LaTaO4 in Cmc21 (+1.5% uniaxial strain along [100]) was studied in DFT-HSE06, where its theoretical E_g (direct) equals 4.820 eV.
tetragonal Sr2GaO3Br in P4/nmm, no. 129 (at 9 gigapascals) was studied in ωB97X, where its theoretical band gap equals 9.6 eV.
trigonal Ba3Fe2PbO9 in P-3m1, no. 164 was studied in DFT-PBEsol (remark: not the ground state), where its min. optical phonon freq. at Γ (imag. as negative) equals -202.2 cm⁻¹.
Within DFT-PBEsol, Sc3PdNi2 in P4/mmm is found to have a mean atomic volume of 16 A^3/atom.
Within MACE-MPA-0 (machine-learned potential), tetragonal Sr2PtCoSi2 in P-4m2, no. 115 ((001) in-plane biaxial strain of -0.8%) (remark: doubtful: it relaxed to a cell whose proportions differ from the given one's by over 8%) is found to have a mean atomic volume of 24 A^3/atom.
orthorhombic ZnInGaSnN4 in Amm2, no. 38 (50% unlike-species pairs, Cm ordering) was studied in PET-OMat-S (machine-learned potential), where its K_0 equals 130 GPa.
monoclinic Fe5CoNi in Cm, no. 8 ((100) in-plane biaxial strain of -3%) was studied in GAM, where its total magnetic moment per atom equals 2.4 μ_B/atom.
Within WC, tetragonal BaCuSeF in P4/nmm, no. 129 is found to have a conduction-band effective mass of 0.43 m_0.
rhombohedral V6CrGe in R-3, no. 148 was studied in DFT-PBEsol, where its mean atomic volume equals 13 A^3/atom.
orthorhombic Mo4Ir2PtAg in Pmm2, no. 25 ((001) in-plane biaxial strain of +0.75%) was studied in SevenNet-0 (machine-learned potential), where its mean atomic volume equals 16 A^3/atom.
hexagonal V2CSb in P6_3/mmc, no. 194 was studied in DFT-PBEsol (remark: without LO-TO splitting), where its highest optical phonon frequency at Γ equals 671 cm⁻¹.
Within rMS-RPBEl, FeCoPt4Ni4 in P4mm is found to have a total magnetic moment per atom of 1.0 μ_B/atom.
Li2PbF6 in P321 was studied in DFT-PBEsol, where its stiffness matrix element C33 equals 50.70 GPa, its stiffness matrix element C44 equals 15.59 GPa, its isotropic Poisson ratio (VRH) equals 0.311, its isotropic aggregate V_P equals 3.405 km s⁻¹, its polycrystalline transverse sound velocity equals 1.783 km s⁻¹ and its elastic-constant Debye temperature T_D equals 258.8 K.
rhombohedral H4MnAs3NS6 in R3, no. 146 ((0001) in-plane biaxial strain of +2.25%) was studied in DFT-HSE06, where its largest local magnetic moment (spin contribution) equals 4.569 Bohr magnetons, its elastic strain energy equals 3.346 meV atom⁻¹ and its half-trace of the in-plane stress tensor (compression negative) equals 1.193 GPa.
Within DFT-HSE06, tetragonal Ti2Fe2RhPtAl2 in P-4m2, no. 115 (remark: doubtful) is found to have a density of states within about 0.2 eV of the Fermi energy of 0.170 states/eV per atom, a spin polarization near E_F of 99.67 % and a largest local magnetic moment (spin contribution) of 1.703 Bohr magnetons.
tetragonal Yb2Eu2Bi2O in I4/mmm, no. 139 ((001) in-plane biaxial strain of +4.5%) was studied in MACE-MPA-0 (machine-learned potential), where its mean atomic volume equals 30 A^3/atom.
LaNiNb2O7Cl in P4/mmm was studied in DFT-r2SCAN, where its theoretical band gap equals 1.0 eV.
Ag7Pb in Fm-3m was studied in EAM (force field), where its isotropic aggregate V_P equals 3.151 km s⁻¹, its polycrystalline transverse sound velocity equals 1.253 km s⁻¹ and its elastic-constant Debye temperature T_D equals 159.3 K.
monoclinic As4Te3S3 in Cm, no. 8 ((001) in-plane biaxial strain of +1.2%) was studied in HSE06+D3, where its theoretical E_g (direct) equals 1.330 eV, its harmonic average of the effective mass of holes over crystal directions equals 0.682 m_0, its elastic strain energy equals 1.260 meV atom⁻¹ and its half-trace of the in-plane stress tensor (compression negative) equals 0.701 GPa.
Within DFT-PBEsol, Cr4Ru in I4/m is found to have a mean atomic volume of 12 A^3/atom.
Within DFT-PBEsol, cubic HfMnIrSn in F-43m, no. 216 is found to have a theoretical band gap of 0.2 eV.
orthorhombic Os3O6Br5Cl in Fmm2, no. 42 was studied in r2SCAN+rVV10, where its density of states within about 0.4 eV of the Fermi energy equals 0.659 states/eV per atom.
Within r2SCAN+rVV10, rhombohedral VBSe in R-3m, no. 166 is found to have a crystal density of 5.868 g/cm3, a nearest-neighbor distance averaged over all atoms of 2.174 Å, a unit cell dimension a of 3.094 Å, a unit-cell parameter c of 28.82 Å and an average nearest-neighbor distance at the 9-coordinate V site of 2.348 Å.
Within DFT-PBEsol, orthorhombic BaCaTi2O6 in Pmm2, no. 25 is found to have a mean atomic volume of 12 A^3/atom.